DFT results

When an O atom (bonded to 2 In and 1 Ga; 2.58 Å from the defect) at an O vacancy holding one H (charge -1; as H on metal; the missing O was bonded to 1 In and 3 Zn; nearest metals In at 1.4 Å, Zn at 2.2 Å, Zn at 2.4 Å, Zn at 3.0 Å and In at 3.2 Å) in amorphous InGaZnO4 is calculated with HSE06 on r²SCAN geometries (remark: such values missed their lab check; a learned potential made the glass; metals trap two of the electrons, and in HSE06 such forms are almost never as stable as charge +1; includes a lasting rearrangement of the glass), the C_Q(¹⁷O) is 3.69 MHz.

We ran DFT-r2SCAN on an O atom (bonded to 1 In, 1 Ga and 1 Zn; 3.70 Å from the defect) at an O vacancy (charge 0; the missing O was bonded to 3 In; nearest metals In at 1.8 Å, In at 2.0 Å, In at 2.6 Å, Ga at 3.4 Å and Ga at 4.0 Å) in amorphous 1:2:1 indium-gallium-zinc oxide (remark: such values missed their lab check; a learned potential made the glass; includes a lasting rearrangement of the glass) and found that its C_Q(¹⁷O) is 4.90 MHz and its electric-field-gradient (EFG) asymmetry η is 0.43.